We ran r2SCAN meta-GGA on SrBe2N2 in I4/mcm and found that its basal-plane hole effective mass is 1.7 mₑ and its c-axis hole mass m_h,c is 13 mₑ.
When Ba2GeS3F2 in Pnma is calculated with r2SCAN meta-GGA, the hole effective mass along a is 0.65 mₑ, the c-axis hole mass m_h,c is 3.3 mₑ and the hole eff. mass (b direction) is 29 mₑ.
When beta-TlNO3 is calculated with r2SCAN meta-GGA, the basal-plane hole effective mass is 28 mₑ and the c-axis hole mass m_h,c is 9.8 mₑ.
We ran r2SCAN+rVV10 on RhTe6Br3 in R-3c and found that its basal-plane hole effective mass is 0.84 mₑ and its c-axis hole mass m_h,c is 1.1 mₑ.
When AgScS2 in P-3m1 is calculated with r2SCAN meta-GGA, the basal-plane hole effective mass is 0.44 mₑ and the c-axis hole mass m_h,c is 0.60 mₑ.
When C7H6ClN5 in P21/c is calculated with r2SCAN+rVV10, the hole effective mass at 5° from [101] is 7.7 mₑ and the hole eff. mass (b direction) is 10 mₑ.
When CaSO4·2H2O gypsum is calculated with r2SCAN+rVV10, the hole mass 12° off the a-axis is 3.6 mₑ and the m_h at 12° to the (001) plane normal is 12 mₑ.
When Na3Ga3GeO8 in R-3m is calculated with r2SCAN meta-GGA, the basal-plane hole effective mass is 1.2 mₑ.
When Tl2YBiS4 in P2/m is calculated with r2SCAN+rVV10, the m_h at 3° to the (001) plane normal is 0.31 mₑ, the hole mass 3° off the a-axis is 0.63 mₑ and the hole eff. mass (b direction) is 0.68 mₑ.
We ran r2SCAN+rVV10 on KBa2AsO in P4/mmm and found that its basal-plane hole effective mass is 0.56 mₑ and its c-axis hole mass m_h,c is 0.24 mₑ.
When PmDyO2Se in P2_1/m is calculated with r2SCAN meta-GGA, the hole eff. mass (b direction) is 0.35 mₑ, the hole effective mass at 6° from [101] is 2.4 mₑ and the hole effective mass at 4° from [10−1] is 12 mₑ.
When YCuSnSe2S in Cmcm is calculated with r2SCAN meta-GGA, the hole eff. mass (b direction) is 0.73 mₑ, the hole effective mass along a is 1.2 mₑ and the c-axis hole mass m_h,c is 2.4 mₑ.
We ran r2SCAN meta-GGA on Nb-1212 (Sr2GdCu2NbO8) in I4/mcm and found that its basal-plane hole effective mass is 0.43 mₑ.
We ran r2SCAN+rVV10 on K3ZrSe3 in C2/m and found that its valence-band hole effective mass at an angle of 2° to c is 1.8 mₑ and its hole effective mass at 2° from the a* axis is 2.7 mₑ.
We ran r2SCAN+U on CoTi2O2(PO4)2 in P2_1/c and found that its hole eff. mass (b direction) is 7.3 mₑ and its c-axis hole mass m_h,c is 14 mₑ.
When K2GeBr4 in Fdd2 is calculated with r2SCAN+rVV10, the hole effective mass along a is 8.8 mₑ, the hole eff. mass (b direction) is 9.0 mₑ and the c-axis hole mass m_h,c is 10 mₑ.
When LiSrAs in Pnma is calculated with r2SCAN meta-GGA, the hole effective mass along a is 0.29 mₑ, the c-axis hole mass m_h,c is 0.69 mₑ and the hole eff. mass (b direction) is 0.97 mₑ.
When C10H8N4O2 in P2_1/c is calculated with r2SCAN+rVV10, the hole effective mass at 11° from [10−1] is 2.1 mₑ and the hole effective mass at 6° from [101] is 9.0 mₑ.
We ran r2SCAN meta-GGA on Cs2Na3InO4 in P2_1/c and found that its valence-band hole effective mass at an angle of 2° to c is 1.9 mₑ and its hole effective mass at 2° from the a* axis is 16 mₑ.
When CaMn2O4 in I4_1/a is calculated with r2SCAN+U, the basal-plane hole effective mass is 2.3 mₑ and the c-axis hole mass m_h,c is 3.1 mₑ.
We ran r2SCAN meta-GGA on rhombohedral Ca3SiO5 in R3m and found that its basal-plane hole effective mass is 13 mₑ and its c-axis hole mass m_h,c is 1.5 mₑ.
When Na3Th(PO4)(P2O7) in P-1 is calculated with r2SCAN meta-GGA, the hole effective mass at 15° from [110] is 4.9 mₑ, the hole effective mass at 21° from [10−1] is 8.9 mₑ and the hole effective mass at 19° from [1−11] is 22 mₑ.
We ran r2SCAN meta-GGA on Hf2Pd2AlBi in I-42d and found that its basal-plane hole effective mass is 0.82 mₑ and its c-axis hole mass m_h,c is 0.85 mₑ.
We ran r2SCAN+rVV10 on Tl4TeCl2 in I-42d and found that its basal-plane hole effective mass is 0.55 mₑ and its c-axis hole mass m_h,c is 2.2 mₑ.